Crystal; Symmetry; System; Theory; Typical W–W nearest-neighbor distance [Å]; Typical nearest-neighbor distance from W to Rh [Å]; Typical nearest-neighbor distance from W to Al [Å]; Typical Rh–Rh nearest-neighbor distance [Å]; Typical nearest-neighbor distance from Rh to Al [Å]; Typical Al–Al nearest-neighbor distance [Å]
rhodium aluminide; Pm3̄m, cubic; random distribution of W on the Rh sublattice, 6% of Rh sites, equivalent to 2.8 per 100 total lattice sites; PBEsol; 4.36; 3.00; 2.58; 2.96; 2.56; 2.97